Simulation summary

initially clean GaN(10-10) after adsorption of 2.0 Cl atoms per nm², A = 0.99 nm² per surface cell by r²SCAN+rVV10 => change in the vacuum level from the unmodified surface, with potentials aligned deep in the slab 0.96 eV